When gaseous Co(CO)2(NO)(py) (name: dicarbonyl(nitrosyl)(pyridine)cobalt) is calculated with r²SCAN-D4//ωB97X-D3(BJ) (remark: not checked against measurements; an electronic state is unsure), the negative-ion vertical detachment energy (ion made up of loosely held fragments) is 2.56 eV. When gaseous Hf(CF3)(NMe2)3 (name: tris(dimethylamido)(trifluoromethyl)hafnium) is calculated with B2GP-PLYP-D3(BJ)//ωB97X-D3(BJ) (remark: not checked against measurements; the ion is at best metastable), the VDE (anion) is 0.97 eV. We ran B2GP-PLYP-D3(BJ)//ωB97X-D3(BJ) on gaseous CoCp(CO)(OH2) (name: aqua(carbonyl)(cyclopentadienyl)cobalt) (remark: not checked against measurements; spin-contaminated) and found that its negative-ion vertical detachment energy (ion made up of loosely held fragments) is 1.50 eV.